Computed values

## orthorhombic NbTi$_{2}$Ge$_{6}$ (space group C222)
r2SCAN+D3(BJ) results
volume: 15.6 A^3/atom

## monoclinic ordered Ge$_{0.8}$Sn$_{0.2}$ (space group C2/m)
PET-MAD-S 1.6 (machine-learned potential) results
volume: 25.3 A^3/atom